Simulation summary

When MoCl5 adsorbed on a full inhibitor layer of (dimethylamino)dimethyl(octyl)silane (bound by SiMe2(nOct)(NMe2) + H* → SiC10H23* + C2H7N; 2.8 per nm²), less one molecule per cell, on amorphous SiO2 with 4.1 OH/nm² (at a gas pressure of 10 Pa, in a 1.45 nm² simulation cell) is calculated with transition-state theory on optB88-vdW//r2SCAN+rVV10 (remark: not checked against measurements; a better pose may have been missed; one patch of a glass that a learned potential made; the reference layer relaxed to a lower form; the slab has a lower form; with estimated vibrations), the log10 of the equilibrium fractional coverage by the intact molecule at 400 °C, ignoring reactions is -6.9. When the reaction O-H* + MoCl5 → O-MoCl4* + HCl (with that O pulled off the surface) on HfO2(-111) (monoclinic, hydroxylated, terminal OH 2.3/nm², bridging OH 2.3/nm²) (1.31 nm² supercell) is calculated with r2SCAN+rVV10 (remark: this method missed its lab check on barriers; a lower path may exist; includes a rearrangement of the surface; other bonds change too), the Ea from the adsorbed state is 1.20 eV.